When Hf2Ag (I4/mmm) is calculated with DFT (r2SCAN), the ωp (E ∥ a) is 3.8 eV and the c-axis plasma frequency is 3.4 eV.